the reaction SiCl2* → SiCl* + Cl* on Sc/Si-terminated ScSi(010) (axes c < a < b) was studied in harmonic transition-state theory on optB88-vdW//rev-vdW-DF2 (remark: the same calculation in rev-vdW-DF2 missed its lab check on barriers; the barrier may be far too high, as the path may not begin at the reactant's lowest pose; only an estimate, as no saddle converged), where its decadic logarithm of the forward rate coefficient in s⁻¹ at 200 °C equals 5.7, its decadic logarithm of the forward rate coefficient in s⁻¹ at 300 °C equals 6.9, its decadic logarithm of the forward rate coefficient in s⁻¹ at 400 °C equals 7.8 and its log10 of the reactive sticking coefficient at 300 °C equals 0.0.
Within r²SCAN, an O atom (bonded to 2 Ga and 1 Zn; 2.72 Å from the defect) at interstitial H (charge -1; as H on metal; nearest metals Ga at 1.6 Å, Ga at 3.3 Å, Zn at 3.5 Å, Zn at 3.5 Å and Ga at 3.6 Å) in a-InGaZnO$_{4}$ (low density, 4.75 g/cc) (remark: not checked against measurements; a learned potential made the glass; usually not the lowest form at this charge; includes a lasting rearrangement of the glass; without the cell's charged background, about 0.2 eV higher per unit of positive charge; with the core hole its sign may differ) is found to have an initial-state O 1s core-level shift (CLS) from the mean O binding energy in the defect-free film of 0.22 eV and an initial-state ΔBE(O 1s) vs. the same atom without the defect of -0.09 eV.
the gas-phase dissociation AlF3(SMe2)⁺ (in loosely held pieces) → AlF2(SMe2)⁺ + F was studied in ωB97M-V//ωB97X-D3(BJ) (remark: not checked against measurements), where its energy change on dissociation at 0 K equals 3.54 eV.
Within r²SCAN, interstitial H in amorphous In2O3 (charge -1, with H bonded to In at 1.82 Å, In at 2.03 Å, and 2.73 Å from the nearest O) (remark: a learned potential made the glass; this method's wavenumbers just missed their lab check) is found to have a highest harmonic wavenumber of H of 1522 cm^-1 and a Bader charge of H of -0.43 e.
Within r2SCAN on r2SCAN+rVV10 geometries, a rhombohedral HfO$_{2}$ (111) slab model (space group R3, No. 146, 5 cation layers, no substrate) (5.1 × 5.1 × 5.1 Å cell setting, bare surfaces identified by the as-cleaved polarization direction) (remark: not checked against measurements) is found to have an E$_{rel}$ of the parent crystal (reference: bulk monoclinic P21/c) of 203.7 meV per cation.
A Si vacancy complexed with a F substitutional on C in 4H-carborundum (4H polytype, charge 0, spin 1/2, on the hexagonal site of C and the quasi-cubic site of Si, about C1 symmetry, nucleus: Si with 4 C at 1.83 to 1.90 Å, 1.83 Å from the atom with the most spin, the 3rd highest in isotropic coupling's size of 3 such) was studied in HSE (remark: the isotropic part lacks core polarization), where its Si-29 contact hyperfine constant equals 28.6 MHz and its b(²⁹Si) (A∥ = a + 2b) equals -1.32 MHz.
Within r2SCAN+rVV10, Sr-doped anatase TiO$_{2}$ with 2 Sr substituting for Ti and 2 oxygen vacancies per 8 formula units (lowest-energy configuration found, relaxed to zero stress, space group P-1, parent anatase axes with a ≤ b) (remark: this method missed its lab check; the anatase cell is probably only metastable; the anatase cell is partly reconstructed) is found to have a polar soft-mode frequency ω$_{SM}$ along a of 431 cm^-1, a soft-mode frequency (E ∥ b) of 137 cm^-1, a polar soft-mode frequency ω$_{SM}$ along c of 229 cm^-1, a fraction of the a-axis ionic permittivity due to the soft mode of 0.18, a relative weight of the soft mode in the phonon part of the permittivity (E ∥ b) of 0.12 and a soft-mode fraction of the ionic dielectric constant along c of 0.17.
An O atom (neighbours Ga at 1.93 Å (which has 4 O), Zn at 1.97 Å (4 O), In at 2.24 Å (5 O), In at 2.25 Å (4 O); 2.79 Å from the defect) at an O vacancy (charge 0; the missing O was bonded to 1 In and 2 Ga; nearest metals In at 1.1 Å, Ga at 1.5 Å, Ga at 3.2 Å, Ga at 3.3 Å and Ga at 3.4 Å) in amorphous In-Ga-Zn oxide (In:Ga:Zn = 1:4:1) was studied in LAK on r2SCAN geometries (remark: such values missed their lab check; a learned potential made the glass; includes a lasting rearrangement of the glass), where its electric quadrupole coupling constant C_Q of the O-17 nucleus equals -3.20 MHz and its quadrupolar asymmetry parameter η$_{Q}$ equals 0.73.
HfO$_{2}$:Fe (Pca2₁, 18.8% cation-site substitution, 4.69% of O sites vacant for charge balance) (zero stress, single Hf$_{26}$Fe$_{6}$O$_{61}$ SQS cell, homogeneous polarization switching with polar and spacer layers interchanged) was studied in GGA-PBEsol (remark: not checked against measurements; an electronic state is unsure), where its energy barrier for polarization reversal equals 23.4 meV per formula unit, its energy of the switched state referenced to the as-built state, dopants staying on the same sites equals 12.1 meV per formula unit and its P$_{sp}$ (half the switching charge along c) equals 40.5 μC/cm2.
the gas-phase dissociative ionization e⁻ + MeNO2 → CH2NO2⁺ (rearranged) + H + 2 e⁻ (parent molecule: nitromethane) was studied in r2SCAN-D4//ωB97X-D3(BJ), where its thermochemical threshold E$_{th}$(0 K) equals 13.43 eV.
Within HSE, t-Hf$_{0.5}$Zr$_{0.5}$O$_{2}$ (P42/nmc) (zero external stress, random alloy modelled by one Hf$_{16}$Zr$_{16}$O$_{64}$ SQS) (remark: the same calculation in r2SCAN+rVV10 missed its lab check; functionals disagree widely) is found to have a mean static k value at fixed strain of 62.9, a smallest principal static relative permittivity, strain-clamped of 17.8, a median principal value of the static relative permittivity tensor, constant strain of 85.1 and a largest principal static dielectric constant at fixed strain of 85.8.
Within rev-vdW-DF2, SiHF$_{2}$(ads) → SiHF(ads) + F(ads) on the Mo(111) surface is found to have a d$_{TS}$(F-Si), breaking bond of 2.37 angstrom, a TS imaginary mode frequency with a frozen slab (absolute value) of 156 cm^-1, a net charge on the adsorbate at the saddle point (Bader partitioning) of -1.07 e and a ZPE correction to the forward barrier of -0.04 eV.
wurtzite-structure AlN with 41.7% of its cation sites occupied by Sc (stress-free, Al$_{28}$Sc$_{20}$N$_{48}$ SQS supercell, one configuration, monodomain) was studied in HSE, where its e$_{31}$ equals -0.77 C/m², its e$_{15}$ equals -0.20 C/m² and its effective piezoelectric stress coefficient e$_{31}$,f of a clamped film equals -3.12 C/m².
Within transition-state theory on HSE06-D3(BJ)//r2SCAN+rVV10, the reaction [CH3O3S]* + MoO2Cl2 → Cl* + [CH3O3S]MoO2Cl at a full inhibitor layer of methanesulfonic acid (bound by MeSO3H + NH2* → CH3SO3* + NH3; 3.4 per nm²) on NH$_{2}$/NH-terminated amorphous Si$_{3}$N$_{4}$ (4.3 NH$_{2}$/nm², 4.3 NH/nm²) (cell footprint 1.16 nm², gas pressure set to 10 Pa) (remark: not checked against measurements; from a constrained structure, not a true saddle; its edge-sharing tetrahedra may be unusually reactive; one patch of a glass that a learned potential made; the slab has a lower form; with estimated vibrations) is found to have a log10[k(400 °C)/s⁻¹] for the adsorbed precursor state reacting of -5.6.
Within RPBE + Boltzmann transport, Cu$_{2}$Al$_{3}$ in P-3m1, #164 (remark: the same calculation in r2SCAN missed its lab check) is found to have an a-axis phonon-limited resistivity at 673 K of 19.8 micro-ohm cm, an electrical resistivity due to phonon scattering at 673 K, current along c of 23.9 micro-ohm cm and a ρ$_{ph}$,avg at 673 K (average over directions) of 21.0 micro-ohm cm.
Within HSE06 on r2SCAN geometries, a metal with a share of the trapped electrons at interstitial H (charge -1; with two electrons trapped on metals) in non-crystalline In–Ga–Zn oxide with [In]:[Ga]:[Zn] = 2:1:1 (remark: such values missed their lab check, which had only other elements; a learned potential made the glass; most sites may ionize in a larger cell; some sites aren't minima in HSE06; most sites include a lasting rearrangement of the glass; most sites are probably less stable than at charge +1) is found to have a mean abs(C_Q) of ¹¹⁵In over 36 sites where the atom is In of 291 MHz, a minimum magnitude of the ¹¹⁵In quadrupolar coupling constant C_Q over 36 In sites of 125 MHz, a max abs(C_Q) for ¹¹⁵In over 36 sites where that atom is In of 541 MHz, a variability (1 SD) in the magnitude of the ¹¹⁵In QCC (C_Q) across 36 In-occupied sites of 99 MHz, a mean magnitude of the ¹¹⁵In quadrupolar coupling constant C_Q over the 9 sites coordinated by 3 O of 348 MHz and a mean magnitude of the ¹¹⁵In quadrupolar coupling constant C_Q over the 20 sites coordinated by 4 O of 278 MHz.
one Mg atom on free-standing monolayer 1T-SnS2 with two S vacancies, one in each face and as close as they can be (at the transition state for passing through) was studied in r2SCAN+rVV10, where its deformation energy, E$_{def}$, of the 2D sheet equals 1.66 eV.
ZrNbP in Pnma, #62 (r2SCAN-relaxed structure, b < a < c) was studied in r2SCAN + spin-orbit coupling, where its ρ₀λ product along a (constant mean free path approximation) equals 18.3 ×10⁻¹⁶ Ω m², its product of bulk resistivity and electron mean free path for current along b, with constant mean free path equals 23.5 ×10⁻¹⁶ Ω m², its resistivity–mean free path product for transport along c, constant-λ approximation equals 19.3 ×10⁻¹⁶ Ω m² and its resistivity-mean free path product ρλ in the constant-λ approximation (from the orientationally averaged conductivity) equals 20.1 ×10⁻¹⁶ Ω m².
Within B3LYP-D4/C-PCM with no outer waters, [HfF$_{2}$(OH)$_{2}$(H$_{2}$O)$_{2}$] dissolved in water (distorted octahedral singlet complex) is found to have a harmonic frequency of the highest-energy normal mode of 3853 cm^-1.
Within HSE06 on r2SCAN geometries, Ge substituting for Ga at a mixed (a+c) threading dislocation in gallium mononitride in P6$_{3}$mc, #186 (Burgers vector b = 1/3⟨11-23⟩, ξ ∥ [0001], glide plane (1-100), most stable core structure found, defect spacing of 10.4 Å along the dislocation line) (remark: not checked against measurements) is found to have a lowest-formation-energy charge state in the dislocation core, E$_{F}$ at midgap of 1 e, a stable q (bulk site, E$_{F}$ − E$_{V}$ = E$_{g}$/2) of 1 e and a Fermi level above the bulk VBM at which the defect at the core changes between charge states +1 and -1 of 2.45 eV.
Within LDA, m-Hf$_{0.25}$Zr$_{0.75}$O$_{2}$ (P21/c) (zero external stress, random alloy modelled by one Zr$_{24}$Hf$_{8}$O$_{64}$ SQS) is found to have a minimum pseudocubic lattice parameter of 5.076 angstrom, an intermediate axis length of the pseudocubic unit cell of 5.171 angstrom and a longest pseudocubic lattice constant of 5.234 angstrom.
gaseous Ni(CO)3(PF3) (name: tricarbonyl(trifluorophosphine)nickel) was studied in ωB97X-D3(BJ), where its r(Ni-C) (center to ligand) equals 1.833 angstrom, its interatomic distance d(Ni-P) equals 2.108 angstrom, its ∠C–Ni–C equals 111 degrees and its C–Ni–P angle equals 108 degrees.
Within LAK + Landauer transport, the Σ7 (21-30)[0001] symmetric tilt grain boundary in hcp Hf (remark: the same calculation in r2SCAN missed its lab check) is found to have an area-normalized resistance of 3.76 fΩ m², an average probability of electron reflection of 65.7 % and a specific Landauer conductance (per unit area) of 0.1748 ×10¹⁵ S/m².
interstitial tungsten within the layer of free-standing single-layer 2H-WTe$_{2}$ was studied in HSE (remark: not checked against measurements), where its zero-charge defect formation energy, bcc tungsten metal reservoir equals 2.34 eV, its ΔE$_{f}$, neutral charge state, W-rich conditions equals 2.34 eV and its ΔE$_{f}$, neutral charge state, Te-rich conditions equals 2.73 eV.